| crystal | space group | functional | result |
|---|---|---|---|
| triclinic C$_{17}$H$_{8}$Fe$_{2}$O$_{5}$ | P$\bar{1}$ | r2SCAN with spin–orbit coupling | valence-band spin splitting 0.00 meV; valence-band spin-splitting coefficient α 0.00 eV Å; spin splitting Δ$_{CB}$ 0.00 meV; conduction band spin splitting parameter α$_{c}$ 0.00 eV Å |
| monoclinic Sn(OH)Cl | C2/m | r2SCAN with spin–orbit coupling | valence-band spin splitting 0.00 meV; valence-band spin-splitting coefficient α 0.00 eV Å; spin splitting Δ$_{CB}$ 0.00 meV; conduction band spin splitting parameter α$_{c}$ 0.00 eV Å |
| monoclinic Rb$_{5}$TlF$_{6}$ | C2/m | r2SCAN with spin–orbit coupling | valence-band spin splitting 0.00 meV; valence-band spin-splitting coefficient α 0.00 eV Å; spin splitting Δ$_{CB}$ 0.00 meV; conduction band spin splitting parameter α$_{c}$ 0.00 eV Å |
| KNaSc2Cl8 | P2/m | r2SCAN with spin–orbit coupling | valence-band spin splitting 0.00 meV; valence-band spin-splitting coefficient α 0.00 eV Å; spin splitting Δ$_{CB}$ 0.00 meV; conduction band spin splitting parameter α$_{c}$ 0.00 eV Å |
| monoclinic Ca$_{4}$Te$_{3}$Br$_{2}$ | C2/m | r2SCAN with spin–orbit coupling | valence-band spin splitting 0.00 meV; valence-band spin-splitting coefficient α 0.00 eV Å; spin splitting Δ$_{CB}$ 0.00 meV; conduction band spin splitting parameter α$_{c}$ 0.00 eV Å |
| Ba3Sr9Al4O16F4 | P422 | r2SCAN with spin–orbit coupling | valence-band spin splitting 0.00 meV; spin splitting Δ$_{CB}$ 0.00 meV |
| monoclinic KCN$_{7}$ | P2$_{1}$/c | r2SCAN with spin–orbit coupling | valence-band spin splitting 0.00 meV; valence-band spin-splitting coefficient α 0.00 eV Å; spin splitting Δ$_{CB}$ 0.00 meV; conduction band spin splitting parameter α$_{c}$ 0.00 eV Å |
| monoclinic C$_{8}$H$_{20}$N$_{6}$S$_{2}$ | Cc | r2SCAN with spin–orbit coupling | valence-band spin splitting 0.00 meV; spin splitting Δ$_{CB}$ 0.00 meV |
| monoclinic SrLaBr$_{5}$ | P2$_{1}$/m | r2SCAN with spin–orbit coupling | valence-band spin splitting 0.00 meV; valence-band spin-splitting coefficient α 0.00 eV Å; spin splitting Δ$_{CB}$ 0.00 meV; conduction band spin splitting parameter α$_{c}$ 0.00 eV Å |
| monoclinic ordered Sc$_{0.25}$Ga$_{0.75}$N | Cm | r2SCAN with spin–orbit coupling | valence-band spin splitting 0.00 meV; spin splitting Δ$_{CB}$ 0.00 meV |
| rhombohedral AlSiSe | R$\bar{3}$m | r2SCAN with spin–orbit coupling | valence-band spin splitting 0.00 meV; valence-band spin-splitting coefficient α 0.00 eV Å; spin splitting Δ$_{CB}$ 0.00 meV; conduction band spin splitting parameter α$_{c}$ 0.00 eV Å |
| monoclinic C$_{4}$H$_{12}$N$_{2}$O$_{13}$Si$_{6}$ | C2/c | r2SCAN with spin–orbit coupling | valence-band spin splitting 0.00 meV; valence-band spin-splitting coefficient α 0.00 eV Å; spin splitting Δ$_{CB}$ 0.00 meV; conduction band spin splitting parameter α$_{c}$ 0.00 eV Å |